Simulation summary

Crystal  Method  Remark  Zero-point correction to the translocation barrier relative to the initial adsorption site [eV]
one Cl atom on free-standing graphene with a divacancy whose 4 rim atoms each carry one H  r2SCAN+rVV10  the atom probably desorbs more easily than it passes  0.02
one Br atom on free-standing graphene with a 21.8° tilt boundary of pentagons and heptagons  r2SCAN+rVV10  bonds of the sheet break open; a lower site may be missing; the atom probably desorbs more easily than it passes  0.03